silicon carbide (P63mc), 4H polytype, in compression along [0001], other stresses relaxed by r2SCAN → transverse strain (along [2-1-10], at 21.5% compressive strain) 4.9 %, transverse strain (along [2-1-10], at 22% compressive strain) 5.1 %
ruthenium metal (P63/mmc), in tension along [10-10], other stresses relaxed by r2SCAN → transverse strain (perpendicular to the load and to [-12-10], at 1% tensile strain) -0.2 %, transverse strain (perpendicular to the load and to [-12-10], at 2.5% tensile strain) -0.5 %, transverse strain (perpendicular to the load and to [-12-10], at 5% tensile strain) -1.1 %, transverse strain (perpendicular to the load and to [-12-10], at 7.5% tensile strain) -1.6 %, transverse strain (perpendicular to the load and to [-12-10], at 10% tensile strain) -2.3 %, transverse strain (perpendicular to the load and to [-12-10], at 12.5% tensile strain) -3.0 %